crystal & theory & theoretical band gap [eV] \\
\hline
cubic cesium lead bromide & DFT-PBE & 1.73 \\